{"compound": "gas-phase dissociative ionization e⁻ + TeCl(SMe) → Te(SMe)⁺ + Cl + 2 e⁻", "method": "PBE0-D3(BJ)//ωB97X-D3(BJ)", "remark": "not checked against measurements; a ground state's spin is unsure", "thermochemical threshold Eth(0 K) [eV]": 10.77}
{"compound": "gas-phase dissociative electron attachment e⁻ + SiH3(NHMe) → SiH2(NHMe) + H⁻", "method": "ωB97M-V//ωB97X-D3(BJ)", "remark": "not checked against measurements", "thermochemical threshold Eth(0 K) [eV]": 3.07}
{"compound": "gas-phase dissociative ionization e⁻ + MoO2Cl2(SMe2) → MoO2Cl2 + Me2S⁺ + 2 e⁻", "method": "ωB97M-V//ωB97X-D3(BJ)", "remark": "not checked against measurements", "thermochemical threshold Eth(0 K) [eV]": 9.12}
{"compound": "gas-phase ion-pair process e⁻ + Ca(OH)2 → Ca(OH)⁺ + OH⁻ + e⁻", "method": "B2GP-PLYP-D3(BJ)//ωB97X-D3(BJ)", "remark": "not checked against measurements", "thermochemical threshold Eth(0 K) [eV]": 8.37}
{"compound": "gas-phase dissociative ionization e⁻ + MgCp(NHMe) → MgCp⁺ + NHMe + 2 e⁻", "method": "B2GP-PLYP-D3(BJ)//ωB97X-D3(BJ)", "remark": "not checked against measurements", "thermochemical threshold Eth(0 K) [eV]": 9.71}
{"compound": "gas-phase dipolar dissociation e⁻ + Mo(CO)(N2) → Mo(CO)⁻ + N2⁺ + e⁻", "method": "ωB97M-V//ωB97X-D3(BJ)", "remark": "not checked against measurements; unsure, as CCSD(T) disagrees; a ground state's spin is unsure; spin-contaminated", "thermochemical threshold Eth(0 K) [eV]": 15.75}
{"compound": "gas-phase dissociative ionization e⁻ + GeMeI3 → GeI3 + CH3⁺ + 2 e⁻", "method": "CCSD(T)//ωB97X-D3(BJ)", "remark": "not checked against measurements", "thermochemical threshold Eth(0 K) [eV]": 12.82}
{"compound": "gas-phase dissociative electron attachment e⁻ + YEtCl2 → YCl2⁻ + C2H5", "method": "CCSD(T)//ωB97X-D3(BJ)", "remark": "not checked against measurements", "thermochemical threshold Eth(0 K) [eV]": 1.18}
{"compound": "dissociative attachment of a free electron to GeH3(NCO) (gas phase, products GeH2(NCO)⁻ and H)", "method": "r2SCAN-D4//ωB97X-D3(BJ)", "remark": "not checked against measurements", "thermochemical threshold Eth(0 K) [eV]": 1.09}
{"compound": "dissociative electron ionisation of an isolated SnCl(OH)2 molecule into SnCl(OH)⁺, neutral OH and 2 outgoing electrons", "method": "ωB97M-V//ωB97X-D3(BJ)", "remark": "not checked against measurements", "thermochemical threshold Eth(0 K) [eV]": 11.52}
{"compound": "gas-phase dissociative ionization e⁻ + In(O)Me → InO⁺ (as loosely held pieces) + CH3 + 2 e⁻", "method": "r2SCAN-D4//ωB97X-D3(BJ)", "remark": "not checked against measurements", "thermochemical threshold Eth(0 K) [eV]": 11.28}
{"compound": "gas-phase dissociative electron attachment e⁻ + RuMe(CO) → RuMe⁻ + CO", "method": "B2GP-PLYP-D3(BJ)//ωB97X-D3(BJ)", "remark": "not checked against measurements", "thermochemical threshold Eth(0 K) [eV]": 1.68}
{"compound": "the gas-phase dissociative ionization e⁻ + In(OH)3 → In(OH)2 + OH⁺ + 2 e⁻", "method": "ωB97M-V//ωB97X-D3(BJ)", "remark": "not checked against measurements", "thermochemical threshold Eth(0 K) [eV]": 16.50}
{"compound": "gas-phase negative-ion formation process NBr + e⁻ → Br⁻ + N", "method": "CCSD(T)//ωB97X-D3(BJ)", "remark": "not checked against measurements", "thermochemical threshold Eth(0 K) [eV]": -1.24}
{"compound": "the gas-phase dissociative electron attachment e⁻ + MgS → Mg + S⁻", "method": "B2GP-PLYP-D3(BJ)//ωB97X-D3(BJ)", "remark": "not checked against measurements", "thermochemical threshold Eth(0 K) [eV]": 0.08}
{"compound": "the gas-phase dissociative electron attachment e⁻ + C3H8 → nPr + H⁻", "system": "parent molecule: propane", "method": "r2SCAN-D4//ωB97X-D3(BJ)", "remark": "not checked against measurements", "thermochemical threshold Eth(0 K) [eV]": 3.38}